DFT results

monoclinic PtVGe in #11 by SevenNet-l3i5 (machine-learned potential) (remark: doubtful: it relaxed to a cell whose proportions differ from the given one's by over 8%) => bulk elastic modulus 171 GPa
CdPtSn in F-43m by DFT (PBEsol) => bulk elastic modulus 109 GPa
orthorhombic Bi2Pb2S7 in #74 by MACE-MPA-0 (machine-learned potential) => bulk elastic modulus 53 GPa
monoclinic GaInK2Sb2 in #8 by DFT (r2SCAN) => bulk elastic modulus 23 GPa